Simulation summary

When Cd incorporated on the Ag sublattice (CdAg) (next to 8 Ag and 4 Au) in Ag₂Au (space group No. 70) (1 out of 16) is calculated with LDA (remark: doubtful: it includes the strain energy of another functional's geometry), the substitution energy is -0.41 eV.